gallium zinc oxide (amorphous, 1 Ga per 5 Zn), O atom (bonded to 5 Zn; 3.92 Å from the defect) at an O vacancy holding one H (charge +1; as H on metal; the missing O was bonded to 4 Zn; nearest metals Zn at 1.7 Å, Zn at 2.1 Å, Zn at 2.8 Å, Zn at 3.2 Å and Zn at 3.6 Å) | HSE06 on r²SCAN geometries (remark: such values missed their lab check; a learned potential made the glass; includes a lasting rearrangement of the glass; the sign means little, as η is near 1) | quadrupole coupling C_Q of ¹⁷O 1.59 MHz